{"compound": "alpha-aluminum(III) oxide", "system": "S substituting for O, charge +1, spin 1/2, about C2 symmetry, nucleus: Al with 5 O at 1.77 to 2.06 Å and 1 S at 2.13 Å, 2.13 Å from the atom with the most spin, mean of 2 alike", "method": "DD-PBE0 on HSE06 geometries", "remark": "this charge is never the stable one", "²⁷Al C_Q [MHz]": -10.0, "spin-up minus spin-down electron count in the atom's Voronoi cell [electrons]": -0.003}